Simulation summary

formula & theory & conduction offset (film less substrate) [eV] \\
\hline
cubic InP (100)/pyrite-type PtAs$_{2}$ (100) interface & r2SCAN+rVV10 with HSE06 band edges & 0.182 \\
R-3c GaF3(01-12) on P3221 SiO2(10-10) & r2SCAN+rVV10 with HSE06 band edges & -1.97 \\
P63/mmc MoSe2(0001) on Pa-3 PtAs2(110) & r2SCAN+rVV10 with HSE06 band edges & 0.591 \\
cubic perovskite RbGeI$_{3}$ (100)/monoclinic Ga$_{4}$GeO$_{8}$ (001) interface & r2SCAN+rVV10 with HSE06 band edges & 1.04 \\
P63mc ZnO(10-10) on P-3m1 CaZn2As2(10-11) & r2SCAN+rVV10 with HSE06 band edges & -1.27 \\
rhombohedral KLaTe$_{2}$ (11$\bar{2}$0)/trigonal SiO$_{2}$ (10$\bar{1}$1) interface, fit 3 & r2SCAN+rVV10 with HSE06 band edges & -2.26 \\
trigonal BiPO$_{4}$ (10$\bar{1}$0)/B3 AlSb (110) interface & r2SCAN+rVV10 with HSE06 band edges & 0.0658 \\
P42/mnm TiO2(100) on P3221 SiO2(10-11), fit 2 & r2SCAN+rVV10 with HSE06 band edges & -3.55 \\